Simulation summary

Y3TiN4 in Cmmm by PET-OMat-S (machine-learned potential) => lowest zone-center optical phonon frequency (negative if imaginary) 61.69 cm-1
Fe5NiGa2 in I4/mmm, -3% biaxial strain in the (100) plane by DFT-PBEsol => lowest zone-center optical phonon frequency (negative if imaginary) 117.2 cm-1
intermetallic FeIn in P6/mmm by HISS => lowest zone-center optical phonon frequency (negative if imaginary) 21.37 cm-1
VClBr3 in Pmn2_1, under an applied pressure of 3 GPa by rVV10 => lowest zone-center optical phonon frequency (negative if imaginary) 39.49 cm-1